DFT results

compound & symmetry & system & theory & average effective mass of holes in one-shot GW [m_0] \\
\hline
trigonal Mg$_2$GaSbTe$_2$ & P3m1 & start: r²SCAN, carriers: holes & G0W0@r2SCAN, with spin-orbit coupling where it matters, averaged at 300 K, over all directions & 0.22 \\
Ga2GeTe & Pmc21 & start: r²SCAN, carriers: holes & G0W0@r2SCAN, with spin-orbit coupling where it matters, averaged at 300 K, over all directions & 0.31 \\
orthorhombic GeB$_4$O$_7$ & Pmn2$_1$ & start: r²SCAN, carriers: holes & G0W0@r2SCAN, with spin-orbit coupling where it matters, averaged at 300 K, over all directions & 2.24 \\
orthorhombic ordered GaSb$_{0.5}$As$_{0.5}$ & Pmn2$_1$ & start: r²SCAN, carriers: holes & G0W0@r2SCAN, with spin-orbit coupling where it matters, averaged at 300 K, over all directions & 0.18 \\
beta-Mg$_3$As$_2$ & - & start: r²SCAN, carriers: holes & G0W0@r2SCAN, with spin-orbit coupling where it matters, averaged at 300 K & 0.33 \\
trigonal Ra$_3$Ti$_2$SnO$_9$ & P-3m1 & start: r²SCAN, carriers: holes & G0W0@r2SCAN, with spin-orbit coupling where it matters, averaged at 300 K, over all directions & 1.26 \\
tetragonal CdP$_2$ & I4$_1$22 & - & G0W0@r2SCAN, with spin-orbit coupling where it matters, averaged at 300 K, over all directions & 0.57 \\
rhombohedral BaIn$_2$P$_2$ & R-3m & - & G0W0@r2SCAN, with spin-orbit coupling where it matters, averaged at 300 K, over all directions & 0.18 \\